Within r2SCAN on r2SCAN+rVV10 geometries, one N2 molecule in non-crystalline As2Se3 (single-cell bottleneck, center-to-nearest-atom distance 2.44 Å in the pristine glass, closest approach 2.86 Å between N and Se) (remark: not checked against measurements; a learned potential made the glass; the top is approximate, as no saddle converged) is found to have a barrier to permeation (highest point of the easiest path through the glass, relative to the free gas) of 0.88 eV and a barrier to diffusion (highest point of the easiest path through the glass, relative to the lowest site) of 0.81 eV.